Computed values

CdGePAs [I2_12_12_1, #24] was studied in PET-OMat-S+D3(BJ) (machine-learned potential) (remark: without LO-TO splitting), where its top optical phonon equals 355 cm⁻¹.

CaSrSb4 [P-1, #2] (+1% (001) biaxial strain, out-of-plane dimension fixed) was studied in PBEsol (remark: without LO-TO splitting), where its top optical phonon equals 169 cm⁻¹.

InGa3Sb4 [R3m] was studied in r2SCAN (remark: without LO-TO splitting), where its top optical phonon equals 218 cm⁻¹.

hcp iron (+1.5% (11-20) biaxial strain, out-of-plane dimension fixed) was studied in PET-OMat-S (machine-learned potential) (remark: without LO-TO splitting), where its top optical phonon equals 239 cm⁻¹.

PtRbO6I [P312, #149] (in the KPtO6I lattice) was studied in r2SCAN (remark: without LO-TO splitting), where its top optical phonon equals 686 cm⁻¹.

chalcopyrite magnesium silicon phosphide [I-42d, #122] (pressure: 1 GPa) was studied in PBEsol (remark: without LO-TO splitting), where its top optical phonon equals 488 cm⁻¹.

Mg8SeSTe6 [Pm] was studied in PET-MAD-S 1.6+D3(BJ) (machine-learned potential) (remark: without LO-TO splitting), where its top optical phonon equals 328 cm⁻¹.

Within B3PW91, Mg2CaP2 [P-3m1, #164] (remark: without LO-TO splitting) is found to have a top optical phonon of 324 cm⁻¹.

Within r2SCAN, BiCu2In [Pmmn, #59] (remark: without LO-TO splitting) is found to have a top optical phonon of 213 cm⁻¹.

Within PBEsol, rutile-type ruthenium dioxide (-2.25% (001) biaxial strain) (remark: without LO-TO splitting) is found to have a top optical phonon of 773 cm⁻¹. As measured, unstrained RuO2 (rutile, P42/mnm) has a highest zone-centre phonon of 716 cm⁻¹ (single crystal, B2g, highest of Raman-active modes only, Raman scattering).

PdNa2ClBr3 [Amm2, #38] was studied in PBEsol (remark: without LO-TO splitting), where its top optical phonon equals 314 cm⁻¹.

Within PBEsol, SiGeO4 [Cc, #9] (+1.6% (001) biaxial strain) (remark: without LO-TO splitting) is found to have a top optical phonon of 1083 cm⁻¹.

Within PBEsol, RaS2 [C2/c, #15] (+1.6% (001) biaxial strain) (remark: without LO-TO splitting) is found to have a top optical phonon of 459 cm⁻¹.

Within BEEF-vdW, γ-gallium selenide [R3m, #160] ([11-20] axis strained uniaxially by -0.8%) (remark: doubtful: the differences between the cells may be largely numerical noise or rounding; without LO-TO splitting) is found to have a top optical phonon of 289 cm⁻¹. Experiment gives unstrained GaSe (γ, R3m) a highest zone-centre phonon of 307.4 cm⁻¹ (single crystal, 298 K, A1 mode, Raman scattering).

TaNbN [P4/nmm] was studied in PBEsol (remark: without LO-TO splitting), where its top optical phonon equals 592 cm⁻¹.

Within r2SCAN, NiTaSi4 [R-3m, #166] (remark: without LO-TO splitting) is found to have a top optical phonon of 423 cm⁻¹.

Within MACE-MPA-0 (machine-learned potential), Zn4MgS4Te [R3m, #160] (remark: without LO-TO splitting) is found to have a top optical phonon of 341 cm⁻¹.

Within LDA, Ru2VSi [Fm-3m, #225] (pressure: 7.5 GPa) (remark: not the ground state; without LO-TO splitting) is found to have a top optical phonon of 326 cm⁻¹.

IrNiSi [P42/mmc] was studied in LDA (remark: without LO-TO splitting), where its top optical phonon equals 465 cm⁻¹.

As2S3 (arsenic trisulfide) [Pnma, #62] (in the Sb2S3 lattice) was studied in r2SCAN+D3(BJ) (remark: without LO-TO splitting), where its top optical phonon equals 399 cm⁻¹.

SnAlAgS4 [I-4, #82] (+0.8% (001) biaxial strain) was studied in r2SCAN (remark: without LO-TO splitting), where its top optical phonon equals 448 cm⁻¹.

L12 TaRh3 [Pm-3m] (+2.4% uniaxial strain along [001]) was studied in HSE06 (remark: without LO-TO splitting), where its top optical phonon equals 241 cm⁻¹.

PbMgSSe [P63mc] (at 1 GPa) was studied in rVV10 (remark: without LO-TO splitting), where its top optical phonon equals 324 cm⁻¹.

Within PET-OMat-S (machine-learned potential), Li2NaSb [R3m, #160] (remark: without LO-TO splitting) is found to have a top optical phonon of 386 cm⁻¹.

W3TaN4 [Amm2, #38] was studied in PET-OMAD-S (machine-learned potential) (remark: without LO-TO splitting), where its top optical phonon equals 553 cm⁻¹.

Within rVV10, Mo3WS8 [P-6m2, #187] (+2.25% shear deformation between [1-100] and [0001]) (remark: without LO-TO splitting) is found to have a top optical phonon of 446 cm⁻¹.

NbP2 [C2/m] (+0.5% biaxial strain in the (001) plane) was studied in PET-OMat-S (machine-learned potential) (remark: without LO-TO splitting), where its top optical phonon equals 388 cm⁻¹.

Li3Cs3Sb2 [R-3m, #166] was studied in LDA (remark: without LO-TO splitting), where its top optical phonon equals 466 cm⁻¹.

Within HSE06+D3, TeCl3 [Cm, #8] (pressure: 2 GPa) (remark: without LO-TO splitting) is found to have a top optical phonon of 341 cm⁻¹.

AlGaInN3 [P6_3mc, #186] was studied in r2SCAN (remark: without LO-TO splitting), where its top optical phonon equals 799 cm⁻¹.

Zr3S5Se [Cm, #8] (in the Sn3S5Se lattice) was studied in r2SCAN+D3(BJ) (remark: without LO-TO splitting), where its top optical phonon equals 333 cm⁻¹.

NiMo3Nb4 [Pmmm, #47] was studied in MACE-MPA-0 (machine-learned potential) (remark: without LO-TO splitting), where its top optical phonon equals 243 cm⁻¹.